{"formula": "A-lanthanum oxide", "case": "nitrogen substituting for oxygen, spin-polarized, total moment 1 μB at charge state +2 and 0 μB at charge state +1", "xc": "DD-r²SCAN", "remark": "one charge is never the lowest (negative U); the host also self-traps holes; such barriers missed their lab check, and real ones can be far lower", "classical barrier for hole capture at charge state +1 (configuration-coordinate diagram) [eV]": 0.33, "Marcus barrier height for hole trapping at the defect with charge +1 [eV]": 0.30}
{"formula": "amorphous InGaO_x (In/Ga = 1/5)", "case": "Ga atom (neighbours O at 1.82, 1.84, 1.85 and 1.87 Å; nearest metal In at 3.11 Å; 2.11 Å from the defect) at an O vacancy (charge +2; the missing O was bonded to 4 Ga; nearest metals Ga at 2.1 Å, Ga at 2.3 Å, Ga at 2.4 Å, Ga at 2.7 Å and Ga at 3.1 Å)", "xc": "HSE06 ΔSCF on r²SCAN geometries", "remark": "not checked against measurements; a learned potential made the glass; includes a lasting rearrangement of the glass; without the cell's charged background, about 0.2 eV higher per unit of positive charge", "ΔBE(Ga 2p) relative to the Ga mean in the defect-free film [eV]": 0.61}
{"formula": "an N vacancy with added H near the interface of Si3N4 on Si(001)", "case": "2.1 Å into the amorphous Si3N4 from interface 1", "xc": "hybrid DFT (HSE06)", "remark": "one site in one model; one charge is only metastable; includes a wider rearrangement of the stack; its rebonding leaves an atom further out short of a bond; the defect moves or rebonds away from this site; its depth differs with its charge; this method missed its lab check", "(-1/-2) charge transition level above the Si VBM [eV]": 1.51}
{"formula": "restructured a-InGaZnO4 with OH groups after adsorption of 6.9 HCl molecules per nm²", "case": "lateral cell area of 1.16 nm²", "xc": "r²SCAN+rVV10", "remark": "a rebuilt layer, which a real surface needn't reach; one patch of a glass that a learned potential made", "no. of broken back bonds (whole cell)": 11}
{"formula": "Hf0.5Zr0.5O2-on-SiO2 dielectric stack on the (001) surface of silicon", "case": "O atom (bonded to 1 Si at 1.66 Å, 1 Hf at 2.16 Å and 1 Zr at 2.20 Å; 2.8 Å from the defect's centre; 0.8 Å into the amorphous SiO2 from the SiO2/Hf0.5Zr0.5O2 interface nearest the channel's lower face) at an O vacancy (charge +1; spin moment 1 μB; 0.1 Å into the amorphous SiO2 from the SiO2/Hf0.5Zr0.5O2 interface nearest the channel's lower face) in a stack", "xc": "hybrid DFT (HSE06)", "remark": "one small model of the interface", "q_IAO(O) in the ground state [e]": -0.85}
{"formula": "dissociation of surface-bound SiCl3N(C(CH3)(NCH3))(CH3) into surface-bound SiCl2N(C(CH3)(NCH3))(CH3) and Cl on Ni/Si-terminated NiSi(010) (axes b < a < c)", "xc": "RPBE//rev-vdW-DF2", "remark": "a lower, chelated state may have been missed; may include a sideways shift of the top layer, which this method favours; the saddle is mainly another motion than the bond's breaking", "transition-state energy relative to the adsorbed reactant [eV]": 0.94}
{"formula": "monoclinic zirconia", "case": "hafnium–carbon complex (Hf(Zr)–C(O)), charge -1, spin 1/2, on the O site with 4 Zr at a mean 2.21 Å, about C1 symmetry, nucleus: Zr with 6 O at 2.05 to 2.31 Å and 1 C at 2.27 Å, 2.27 Å from the atom with the most spin", "xc": "hybrid DFT (HSE06)", "remark": "this charge is never the stable one", "e²qQ/h (⁹¹Zr) [MHz]": -22.2, "η": 0.32, "net spin within the atom's Voronoi cell [electrons]": 0.094, "PAW-sphere s spin population of the atom [electrons]": 0.017, "PAW-sphere p spin population of the atom [electrons]": 0.010, "integrated d spin density inside the atomic PAW sphere [electrons]": 0.057}
{"formula": "gas-phase protolysis SiH(N(CH3)2)3 + PH3 → CH3N(CH3)Si(N(CH3)2)(PH2)N(CH3)CH3 + H2", "xc": "transition-state theory with Eckart tunneling on PBE0-D3(BJ)//ωB97X-D3(BJ)", "remark": "the same calculation in ωB97M-V missed its lab check on rates", "log₁₀ of the second-order rate constant (cm³ molecule⁻¹ s⁻¹) in the infinite-pressure limit at 100 °C": -45.3, "log₁₀ of the second-order rate constant (cm³ molecule⁻¹ s⁻¹) in the infinite-pressure limit at 200 °C": -38.7, "log₁₀ of the second-order rate constant (cm³ molecule⁻¹ s⁻¹) in the infinite-pressure limit at 300 °C": -34.4, "log₁₀ of the second-order rate constant (cm³ molecule⁻¹ s⁻¹) in the infinite-pressure limit at 400 °C": -31.3}
{"formula": "zincblende gallium arsenide", "sg": "No. 216", "case": "gold substituting for gallium, charge q = 0, 2S = 2", "xc": "PBEsol (partly with r²SCAN force constants) + T-matrix", "remark": "not checked against measurements; leaves out scattering by the defect's spin or reorientation; rough, as its electronic state depends on the k-points", "lowest resonant phonon-scattering frequency, sharp or broad, from the scattering phase shifts [THz]": 1.3}
{"formula": "c-[C(O)CCH2CHCCCH2CH2]* + O* → c-[C(O)CCHCHCCCH2CH2]* + OH* on Ir(100)", "xc": "rev-vdW-DF2", "remark": "this method missed its lab check", "ΔE‡ from the separately adsorbed reactants [eV]": 1.32}
{"formula": "SiO2 on biaxially strained Si0.75Ge0.25(110) (in-plane lattice constant of Si)", "case": "Si dangling bond (backed by three Si, a centre of the Pb family) near the interface, 0.9 Å into the Si0.75Ge0.25 from interface 1, total charge 0, reaction: Si• + H2S → Si-SH + H", "xc": "HSE06 + transition-state theory with a kT/h prefactor", "remark": "one path at one site in one model; the bonds that change differ from those named; the released atom ends up bonded, not free; the products have a lower arrangement; not checked against measurements", "decadic logarithm of the ZPVE-corrected rate constant of the reverse reaction in s⁻¹ at 125 °C": 7.8, "decadic logarithm of the ZPVE-corrected rate constant of the reverse reaction in s⁻¹ at 400 °C": 10.1}
{"formula": "C adatom over second-layer C, dangling bond backed by three Si, near the SiO2 interface on polar 4H-SiC", "case": "0.5 Å into the amorphous SiO2 from interface 1, the Si face, (0001), of 4H-SiC against SiO2, total charge 0, reaction: among the atoms of C• + H2O, a step that breaks Si-C and O-H and forms C-H", "xc": "r²SCAN + harmonic transition-state theory", "remark": "one path at one site in one model; a more direct path may be much lower; only H's modes are counted, with one too many at the saddle; no tunnelling; not checked against measurements", "reverse H/D kinetic isotope effect at 125 °C": 0.8, "reverse H/D kinetic isotope effect at 400 °C": 0.9}
{"formula": "the gas-phase dissociative ionization e⁻ + MoO2(NMe2)2 → MoO2(NMe2) + NMe2⁺ (rearranged) + 2 e⁻", "xc": "ωB97M-V//ωB97X-D3(BJ)", "remark": "not checked against measurements", "thermodynamic threshold (T = 0 K) [eV]": 9.01}
{"formula": "bare (10-10) face of beta-Si3N4", "case": "surface N atom (bonded to 2 Si, and to C of the adsorbate; level with the adsorbate-free surface's top heavy atom; one of 2 alike) beside intact adsorbed CO, θ = 0.76 nm⁻²", "xc": "r²SCAN ΔSCF on r²SCAN+rVV10 geometries", "remark": "its lab check passed, but had no case like this; a bond of the surface opens", "BE(N 1s) relative to E_vac of the surface prior to adsorption (single-line experimental calibration) [eV]": 403.76, "N 1s core-level shift with respect to the substrate line [eV]": 0.24, "N 1s initial-state shift vs. the substrate line [eV]": 0.02, "relaxation contribution to the N 1s chemical shift with respect to the substrate peak [eV]": 0.22}
{"formula": "bare Al(111)", "case": "reaction AlCl3 → AlCl2* + Cl* (dissociative adsorption), 1.10 nm² cell", "xc": "rev-vdW-DF2//r²SCAN+rVV10", "remark": "not checked against measurements", "reactant adsorption energy (negative if bound) [eV]": -1.24, "energy of the product relative to the separated reactants [eV]": -0.90, "reaction energy at the most stable site found, from separated reactants to product [eV]": -0.96}
{"formula": "amorphous InZnO_x (In/Zn = 5/1)", "case": "O atom (bonded to 3 In; 3.72 Å from the defect) at an O vacancy (charge 0; the missing O was bonded to 3 In; nearest metals In at 1.8 Å, In at 1.9 Å, In at 2.4 Å, Zn at 3.0 Å and In at 3.8 Å)", "xc": "HSE06 on r²SCAN geometries", "remark": "such values missed their lab check; a learned potential made the glass", "¹⁷O QCC (C_Q) [MHz]": 5.08}
{"formula": "the reaction CH3OH* → CH3O* + H* on Rh(211) precovered with 1.7 (MeCp) per nm²", "case": "1.78 nm² cell", "xc": "harmonic transition-state theory on rev-vdW-DF2", "remark": "this method missed its lab check on clean surfaces' barriers; the layer has a lower arrangement that the search missed", "200 °C forward rate constant, log10(k/s⁻¹)": 8.8, "300 °C forward rate constant, log10(k/s⁻¹)": 9.5, "400 °C forward rate constant, log10(k/s⁻¹)": 10.0, "log10 of the reverse rate constant in s⁻¹ at 300 °C, per site at unit coverages": 4.7}
{"formula": "one Se atom on free-standing graphene with a trivacancy", "xc": "HSE06-D3(BJ) on r²SCAN+rVV10 geometries", "remark": "barely checked against measurements", "E(host) + E(free atom) − E(host + atom) at the lowest-energy site [eV]": 5.41}
{"formula": "sapphire (alumina)", "case": "tantalum substituting for aluminum, spin-polarized, total moment 0 μB at charge state +2 and 1 μB at charge state +1", "xc": "hybrid DFT (HSE06)", "remark": "such energies were too low in their lab check", "photon energy of vertical emission on electron capture at charge +2, if radiative [eV]": 2.46, "Franck-Condon photoionization energy for electron release from charge +1 [eV]": 4.91, "vertical photoluminescence energy for hole capture at charge +1 [eV]": 3.21, "vertical optical ionization energy, hole to the valence band, initial charge state +2 [eV]": 5.65}
{"formula": "α-cristobalite SiO2(101) with 4.9 single silanols per nm²", "case": "O atom (bonded to C and Al; accepting an H bond from O; one of 2 alike) of intact adsorbed Al(OEt)3, coverage 0.61 per nm²", "xc": "r²SCAN ΔSCF on r²SCAN+rVV10 geometries", "remark": "its lab check passed, but had no case like this", "BE(O 1s) relative to E_vac of the surface prior to adsorption (single-line experimental calibration) [eV]": 536.78, "O 1s core-level shift with respect to the substrate line [eV]": -1.19, "O 1s initial-state shift vs. the substrate line [eV]": -1.07, "relaxation contribution to the O 1s chemical shift with respect to the substrate peak [eV]": -0.12}
{"formula": "carbon (C)", "sg": "No. 227", "case": "carbon–magnesium complex (C(i)–Mg(C)), charge -2, C1 but nearly Cs symmetry, further mode above the host's phonon bands: the highest of 5 calculated, largest on a C with 4 C as neighbours", "xc": "DFT (r2SCAN)", "remark": "the defect has a further local mode, which wasn't calculated", "harmonic wavenumber ν̃ [1/cm]": 6522}
{"formula": "the reaction Ti(Cp)* → Ti(cyclo[CCHCHCHCH])* + H* on Si/Ti-terminated Ti5Si3(0001)", "xc": "harmonic transition-state theory on rev-vdW-DF2", "remark": "this method missed its lab check on barriers", "200 °C forward rate constant, log10(k/s⁻¹)": 5.8, "300 °C forward rate constant, log10(k/s⁻¹)": 6.9, "400 °C forward rate constant, log10(k/s⁻¹)": 7.7}
{"formula": "Ru solute at the Σ13(431)[-111] symmetric tilt grain boundary of fcc Cu", "case": "substitutional at Cu site, 1.02 solute atoms/nm²", "xc": "r²SCAN + Landauer transport", "remark": "this method missed its lab check on pure metals' clean boundaries; what a magnetic solute adds depends strongly on the functional; the functionals differ on the solute's moment; may not be converged", "RA of the spin-up channel alone [fΩ m²]": 0.489, "specific resistance, ↓ spin channel only [fΩ m²]": 0.713}
{"formula": "a single W adatom at an A step (with a square microfacet) of Ag(111)", "xc": "transition-state theory on PBEsol with r²SCAN+rVV10's prefactor", "remark": "the same calculation in r2SCAN+rVV10 missed its lab check on barriers; the adatom is metastable, as it's lower once it enters or rearranges the surface", "edge-diffusion jump rate per path along the base of the step at 25 °C [s⁻¹]": 11000, "edge-diffusion jump rate per path along the base of the step at 100 °C [s⁻¹]": 500000, "edge-diffusion jump rate per path along the base of the step at 250 °C [s⁻¹]": 4e+07, "edge-diffusion jump rate per path along the base of the step at 400 °C [s⁻¹]": 4.6e+08}